Simulation summary

At the DFT-PBE level, the (001) face of tetragonal scheelite bismuth orthovanadate (8.7 Å film) shows an ionization potential of 6.94 eV.